amorphous InGaZnO4, Zn atom (neighbours O at 1.99, 2.03, 2.06 and 2.08 Å; H at 1.73 Å; nearest metal In at 2.93 Å; 1.73 Å from the defect) at an O vacancy with one H 2.7 Å away (charge -1; as H on metal; the missing O was bonded to 1 In and 2 Zn; the metals nearest to the vacant site are Zn at 1.2 Å, Zn at 1.8 Å, In at 2.3 Å, Ga at 2.9 Å and Ga at 2.9 Å)
functional: r2SCAN ΔSCF
remark: not checked against measurements; a learned potential made the glass; metals trap two of the electrons, and in HSE06 such forms are almost never as stable as charge +1; without the cell's charged background, about 0.2 eV higher per unit of positive charge
core-level Zn 2p binding-energy shift (relative to its element's mean in the defect-free film): -0.11 eV

amorphous InZnO_x (In/Zn = 2/1), nearest metal to an H on metal at an O vacancy holding two H (charge 0)
functional: r2SCAN ΔSCF
remark: not checked against measurements; a learned potential made the glass; some sites include a lasting rearrangement of the glass
core-level Zn 2p binding-energy shift (relative to its element's mean in the defect-free film, mean over 4 sites where that is Zn): 0.17 eV
core-level Zn 2p binding-energy shift (relative to its element's mean in the defect-free film, lowest of 4 sites where that is Zn): 0.03 eV
core-level Zn 2p binding-energy shift (relative to its element's mean in the defect-free film, highest of 4 sites where that is Zn): 0.35 eV
scatter (1σ) of the core-level Zn 2p binding-energy shift (over 4 sites where that is Zn): 0.14 eV